{"compound": "Si₂CGe", "space_group": "No. 156", "system": "biaxially strained by +1% in the (0001) plane", "method": "GFN1-xTB (tight binding)", "atomic volume [Å³ per atom]": 17.8}